Simulation summary

[PBEsol] Zr3Pt2RhZn3 (P-62m): N(E) within ~0.2 eV of EF = 0.662 states/eV per atom, modulus of rigidity (Hill average) = 45.08 GPa, E_VRH = 123.3 GPa, C11 = 243.6 GPa, C12 = 136.9 GPa, C13 = 143.2 GPa
[HSE06] Hf2IrAg (P4/mmm) (remark: without LO-TO splitting): ω_max(Γ) = 178 cm⁻¹
[r2SCAN+rVV10] PtGaAl2 (Cmcm): atomic volume = 16.4 Å3/atom
[MACE-MPA-0 (machine-learned potential)] CdZr3N (Pmmm): K0 = 104 GPa
[PBEsol] In2NP (R3m): atomic volume = 20.1 Å3/atom
[PBEsol] CuAu-type NbIr: N(E) within ~0.2 eV of EF = 0.800 states/eV per atom, mean Fermi speed = 6.256 10⁵ m/s
[HSE06] Zr2NbCo2 (Immm): atomic volume = 16.6 Å3/atom
[r²SCAN] Co3PtSi8 (Pm-3m): N(E) within ~0.4 eV of EF = 0.288 states/eV per atom, maximum zone-centre vibrational frequency of the computational cell = 459.8 cm⁻¹
[PBEsol] Al2ZrO5 (Cmcm), (001) in-plane biaxial strain of -0.5%: static k value = 51.3
[PET-OMAD-S (machine-learned potential)] In2AlN3 (P3m1), under 5 GPa pressure: directionally averaged lattice thermal conductivity κL at 300 K = 56.52 W/m-K, in-plane (⊥ c) lattice thermal conductivity at 300 K = 63.83 W/m-K, c-axis component of the lattice thermal conductivity tensor at 300 K = 41.91 W/m-K, direction-averaged lattice contribution to the thermal conductivity at 300 K with every element isotopically pure = 56.88 W/m-K
[r²SCAN] Y3AgGa2 (P4/mmm), lattice fixed to that of Sc3AgGa2 (remark: without LO-TO splitting): ω_max(Γ) = 212 cm⁻¹
[r²SCAN] Ru2Ga3 (I4/mmm), uniaxial [100] strain of +0.75% (remark: without LO-TO splitting): ω_max(Γ) = 241 cm⁻¹
[optB88-vdW] Ga4P2AsSb (P3m1): modulus of rigidity (Hill average) = 36.84 GPa, E_VRH = 91.86 GPa, C11 = 112.8 GPa, C12 = 41.68 GPa, C13 = 24.64 GPa, C33 = 136.8 GPa
[rSCAN] SnSi7 (Pmm2): atomic volume = 21.7 Å3/atom
[PET-OMAD-S (machine-learned potential)] Ge2PtS2Te (P3m1): frequency of the lowest Γ-point optical mode (negative values denote imaginary frequencies) = 38.00 cm⁻¹
[r²SCAN] LaScAl2 (Fm-3m), lattice fixed to that of LaScZn2: average nearest-neighbor distance = 3.092 Å, mean distance d_avg of the 8 nearest atoms from the Al site = 3.092 Å
[r2SCAN+D3(BJ)] SOCl2 (P21/m): calculated minimum vertical band gap = 3.879 eV
[r2SCAN+D3(BJ)] Ba2Sb2O2Te3 (C2/m) (remark: doubtful: it includes the strain energy of another functional's geometry): enthalpy of formation = -1.55 eV/atom
[PET-OMat-S (machine-learned potential)] ε-Ti2N, uniaxial [110] strain of +1.5%: frequency of the lowest Γ-point optical mode (negative values denote imaginary frequencies) = 115.0 cm⁻¹
[PBEsol0+SOC] Mg2Cd2STe3 (Pmm2) (remark: without LO-TO splitting): ω_max(Γ) = 334 cm⁻¹
[HSE06] Cu2CdGeSeSTe2 (Cm): calculated minimum vertical band gap = 0.689 eV
[HSE06] WNb (P21/m), lattice fixed to that of TaNb: N(E) within ~0.2 eV of EF = 0.712 states/eV per atom, mean Fermi speed = 5.563 10⁵ m/s
[r²SCAN] Au2SnIn (Fm-3m): N(E) within ~0.2 eV of EF = 0.420 states/eV per atom, mean Fermi speed = 11.80 10⁵ m/s
[r²SCAN] AuInSn (F-43m): resistivity ρ at 300 K = 12.2 micro-ohm cm